Q: What does r2SCAN give for Ba4RuIr2O10 in Cmc2_1, no. 36?
A: The m_e* along a is 2.8 m₀, the effective electron mass in the c direction is 25 m₀ and the electron m* (∥ b) is 32 m₀.

Q: What does HSE06 give for RbNaTe5 in Cm?
A: The computed energy band gap is 0.47 eV.

Q: What does r2SCAN give for NbCoRuIr in Pmmm, no. 47?
A: The single-crystal elastic constant C44 is 200 GPa, the single-crystal elastic constant C55 is 180 GPa and the single-crystal elastic constant C66 is 173 GPa.

Q: What does r2SCAN give for GdTbAg2Se4 in Cmm2?
A: The m*_h,∥c is 0.58 m₀, the hole effective mass along the a axis is 0.62 m₀ and the m*_h,b is 0.64 m₀.